* MgZr3Ru2 (space group P4/mmm): r²SCAN plasma energy ħω_p 2.76 eV, rms Fermi velocity ⟨v_F²⟩^(1/2) 4.56 ×10⁵ m/s, ρλ 32.9 ×10⁻¹⁶ Ω m², minimum plasma frequency 2.73 eV, highest plasma frequency ω_p in any direction 2.78 eV, ρλ along the most favorable axis 29.8 ×10⁻¹⁶ Ω m²
* Fe2 Ge2 Nd1 (space group I4/mmm): r²SCAN ε_2^inter(0.5 eV) 29, ε_2^inter(0.75 eV) 26, ε_2^inter(1 eV) 28, ε_2^inter(1.25 eV) 27, ε_2^inter(1.5 eV) 22, ε_2^inter(2 eV) 14
* Ru2FeGa (space group P4/mmm): r²SCAN atomic volume 13.2 A^3/atom
* YGe2 (space group Cmmm): r²SCAN elastic stiffness C11 167 GPa, elastic stiffness C12 63.9 GPa, elastic stiffness C13 37.6 GPa, elastic stiffness C22 83.9 GPa, elastic stiffness C23 65.0 GPa, elastic stiffness C33 133 GPa
* Ag1 La1 Mg1 (space group P-6m2): r²SCAN Mg–Ag nearest-neighbor distance 2.91 angstrom, La–Mg nearest-neighbor distance 3.40 angstrom
* Ba2 Cu5 Gd1 S6 (space group C2/m): r²SCAN Bader partial charge averaged over Ba sites 1.47 e, Bader partial charge averaged over Gd sites 1.88 e, Bader partial charge averaged over Cu sites 0.41 e, Bader partial charge averaged over S sites -1.15 e
* Ag1 Ga1 Se4 Sn1 (space group I-4): r²SCAN+rVV10 formation enthalpy -0.47 eV/atom
* Ho1 Rb3 Te6 Y2 (space group C2/m): r²SCAN+rVV10 energy separation between the two highest valence bands 0.00 eV
* Na3 Pa4 Rb1 S12 (space group Im-3): r²SCAN+rVV10 shifted to the HSE06 gap static index of refraction (electronic only) 2.57, high-frequency dielectric constant 6.61, refractive index at a wavelength of 589 nm 2.93, optical absorption edge at 1 μm⁻¹ (direct transitions only) 2.72 eV, theoretical excess of the optical onset over the energy gap 0.02 eV, optical absorption edge at 10 μm⁻¹ (direct transitions only) 2.74 eV
* Au1 Ba3 N1 (space group P21/m): r²SCAN+rVV10 electronic DOS at the Fermi energy 0.50 per eV per atom
* Ca1 Cu2 Ga3 (space group P6/mmm): r²SCAN plasma energy ħω_p 6.12 eV, rms Fermi velocity ⟨v_F²⟩^(1/2) 9.97 ×10⁵ m/s, ρλ 13.5 ×10⁻¹⁶ Ω m², minimum plasma frequency 6.02 eV, highest plasma frequency ω_p in any direction 6.17 eV, ρλ along the most favorable axis 13.5 ×10⁻¹⁶ Ω m²
* Ag1 Au1 Zn4 (space group C2/m): r²SCAN electronic DOS at the Fermi energy 0.21 per eV per atom